Sc₂Si₃O₉ (space group P6₃/mcm, hexagonal)
functional: r2SCAN meta-GGA
bulk modulus B_0: 154 GPa

Bi2NiO6 (space group P42/mnm)
functional: r2SCAN meta-GGA
bulk modulus B_0: 158 GPa

CsCl-type TiRe
functional: r2SCAN meta-GGA
bulk modulus B_0: 241 GPa

CaRu₂Al₂B (space group P4/mmm, tetragonal)
functional: DFT (PBEsol)
bulk modulus B_0: 132 GPa

Ce₄Rh₁₂Si (space group Im-3m, cubic)
functional: r2SCAN meta-GGA
bulk modulus B_0: 184 GPa

Mg₃Au₆Cd (space group P2₁/m, monoclinic)
functional: r2SCAN meta-GGA
bulk modulus B_0: 104 GPa

HfTiTa2B4 (space group Pmm2)
functional: r2SCAN meta-GGA
bulk modulus B_0: 248 GPa

BaZnInPb₂ (space group I4mm, tetragonal)
functional: r2SCAN meta-GGA
bulk modulus B_0: 40 GPa